DFT results

Crystal & Space group & Functional & Result \\
\hline
ZrPdAl5 & P4/mmm, tetragonal & r2SCAN meta-GGA & wavelength (dip in reflectance) 460 nm; reflectance (dip in reflectance) 48 % \\
Mn2RhN & R3m, rhombohedral & r2SCAN meta-GGA & unscreened plasma energy of free electrons 3.82 eV; lowest plasmon 23.17 eV; plasmonic quality −ε1/ε2 at 633 nm 0.26; sunlight absorbed by an opaque piece 37 %; daylight through a 10 nm film 25 %; mean interband ε2 from 800 to 2500 nm 55 \\
Cs2KSb2Cl9 & P-3m1, trigonal & r2SCAN+rVV10 & electron mass (in the ab plane) 0.86 m_e; electron mass (along c) 0.64 m_e \\
ScTi2Cu4 & I4/mmm, tetragonal & r2SCAN meta-GGA & elastic constant (C11) 170 GPa; elastic constant (C12) 118 GPa; elastic constant (C13) 103 GPa; elastic constant (C33) 191 GPa; elastic constant (C44) 72.7 GPa; elastic constant (C66) 101 GPa \\